Simulation summary

According to r²SCAN, a free-standing (111) nanofilm (thickness 0.71 nm) of Au (Fm3̄m) (3 atomic layers, with 6.8 H atoms/nm² adsorbed in an ordered layer on the top face) (remark: the adsorbed layer is unstable against desorbing as molecules) has a height of H above the film's highest atom of 0.64 Å and a shortest distance from adsorbed H to Au of 1.86 Å.